rhombohedral MgSiF6 (space group R-3) by diffusion Monte Carlo on cohesion (with LDA's fixed nodes) -> diffusion Monte Carlo cohesive energy 5.111 eV/atom
rhombohedral K4MnF6 (space group R-3c) by r2SCAN+U -> formation energy per atom -3.0 eV/atom
orthorhombic BaAlH5 (space group Pna21) by DFT-r2SCAN -> formation energy per atom -0.4 eV/atom
hexagonal Ti2Mn3Ge (space group P63/mmc) by DFT-r2SCAN -> calculated density 6.51 g/cm³, E_compound − E_competing phases 59 meV atom⁻¹, E_coh per atom 4.11 eV/atom, DOS(E_F) 0.58 per eV per atom